DFT results

formula; system; theory; remark; IR intensity per cell from the dynamic dipole normal to the surface [km/mol]
(101) surface of α-cristobalite SiO2 with 4.9 Q³ silanols/nm²; band of the torsion of OH bonded to Hf (one mode per cell) at the reacting site before the step Hf-O-H* + TiCl4 → Hf-O-TiCl3* + HCl (earlier: HfCl4 binds at O-H and loses Cl as HCl, then H2O replaces the grafted group's Cl with OH, releasing HCl (three times)), lateral cell size 1.6 nm²; r²SCAN+rVV10; "not checked against measurements; less sure, as it couples to atoms that were held"; 23
clean germanium (100) surface with p(2×2) dimer buckling; band of the Mo-Cl stretch of Cl bonded to Mo (one mode per cell) at the reacting site before the step MoO2Cl* → MoO2* + Cl* (earlier: MoO2Cl2 dissociates at its bond to Cl), lateral cell size 1.3 nm²; PBEsol; not checked against measurements; 39
clean Cu(111); "band of the C-C stretch of CH bonded to two C and Ru (the lower in wavenumber of 2 such; one mode per cell) at the reacting site after the step RuCp2 → Ru(C5H5)* + C5H5*, lateral cell size 0.9 nm²"; r²SCAN+rVV10; "not checked against measurements; the product may have lower forms"; 9.3
amorphous Si3N4 slab bearing 4.3 NH2 and 4.3 NH per square nanometer of surface; band of the symmetric N-H stretch of hydrogen-bonded NH2 bonded to Si (one mode per cell) at the reacting site after the step N-H* + HfCl4 → N-HfCl3* + HCl, lateral cell size 1.2 nm²; PBEsol; "not checked against measurements; one small patch, and a learned potential made the glass; the product may have lower forms"; 40
otherwise hydrogen-covered silicon (110) face; band of the bend of SiH bonded to three Si (4 modes per cell) beside the reacting site before the step SiHCl3(g) → SiHCl2* + Cl* (at two bonded surface atoms (bare Ge and bare Ge)), lateral cell size 1.3 nm²; rev-vdW-DF2; not checked against measurements; 2.7
amine-functionalized monoclinic HfO2(001) (3.8 bridging NH2 per nm², 3.8 bridging OH per nm²); "band of the antisymmetric Hf-O stretch of OH bonded to two Hf (mixed with the antisymmetric Hf-N stretch of NH bonded to three Hf; one mode per cell) at the reacting site after the step N-H* + HfCl4 → N-HfCl3* + HCl, lateral cell size 1.1 nm²"; r²SCAN+rVV10; "not checked against measurements; the product may have lower forms; less sure, as it couples to atoms that were held"; 3.4
clean Mo(110); "band of the in-plane vibration of H bonded to three Mo (the highest in wavenumber of 3 such; one mode per cell) at the reacting site after the step SiH3* → SiH2* + H* (earlier: SiH4 dissociates at its bond to H), lateral cell size 1.1 nm²"; rev-vdW-DF2; "not checked against measurements; the product may have lower forms"; 0.2
amorphous Al2O3 with 7.2 OH per nm²; "band of the bend of OH bonded to two Al (the highest in wavenumber of 3 such; 2 modes per cell) at the reacting site before the step O-H* + HfCl4 → O-HfCl3* + HCl, 1.1 nm² cell"; r²SCAN+rVV10; "not checked against measurements; one small patch, and a learned potential made the glass; other bonds also changed, which the equation doesn't show"; 23
clean Si0.75Ge0.25(001)-2×1; band of the Si-H stretch of SiH bonded to three Si (one mode per cell) at the reacting site after the step AsH3(g) → AsH2* + H* (at the two atoms of one dimer (bare Si and bare Si)), 2.4 nm² cell; r²SCAN+rVV10; "not checked against measurements; the product may have lower forms"; 12
(10-10) surface of AlN with one NH2 group bonded to each outermost aluminum and one hydrogen atom to each outermost nitrogen; "band of the rock of NH2 bonded to Hf (the lower in wavenumber of 2 such; 2 modes per cell) at the reacting site before the step N-H* + N-Hf(NH2)3* → (N)2Hf(NH2)2* + NH3 (earlier: HfCl4 binds at N-H and loses Cl as HCl, then NH3 replaces the grafted group's Cl with NH2, releasing HCl (three times)), lateral cell size 0.9 nm²"; PBEsol; "not checked against measurements; another conformer than in r2SCAN+rVV10; less sure, as it couples to atoms that were held"; 1.6
(10-10) surface of GaN with one NH2 group bonded to each outermost gallium and one hydrogen atom to each outermost nitrogen; band of the N-H stretch of weakly hydrogen-bonded NH bonded to three Ga (one mode per cell) at the reacting site after the step N-H* + HfCl4 → N-HfCl3* + HCl, lateral cell size 1.0 nm²; rev-vdW-DF2; "not checked against measurements; the product may have lower forms"; 30
amorphous InGaZnO4 with a surface OH density of 6.9 nm⁻²; "band of the torsion of CH3 bonded to C (mixed with the skeletal bend at N bonded to two C and Si; one mode per cell) at the reacting site before the step O-H* + O-SiH2(NEt2)* → (O)2SiH2* + HNEt2 (earlier: SiH2(NEt2)2 binds at O-H and loses NEt2 as HNEt2), lateral cell size 1.2 nm²"; r²SCAN+rVV10; "not checked against measurements; one small patch, and a learned potential made the glass"; 0.0
clean Ru(0001); "band of the C-C stretch of CH bonded to two C and Ru (mixed with the bend of CH bonded to two C and Ru; the 4th highest in wavenumber of 4 such; one mode per cell) at the reacting site after the step aniline → NHPh* + H* (aniline dissociates at a bond to H), lateral cell size 1.0 nm²"; rev-vdW-DF2; "not checked against measurements; the product may have lower forms"; 1.4